DFT results

Formula	Space group	Case	Functional	Theoretical E$_{g}$^dir [eV]	Strain-induced change in total energy [meV/atom]	avg. in-plane stress (+ = tension) [GPa]
GeN$_{2}$Na$_{2}$	I4/mmm, no. 139	(100) in-plane biaxial strain of +0.75%	HSEsol	1.572	0.691	0.924